## KCoZrS3 [P21/m]
r²SCAN results
energy above the convex hull: 0.0 meV per atom
E_coh per atom: 4.80 eV per atom
ρ: 3.53 g/cm3

## NaLi3(NO3)4 [R32]
r²SCAN results
energy above the convex hull: 12 meV per atom
E_coh per atom: 3.96 eV per atom
ρ: 2.35 g/cm3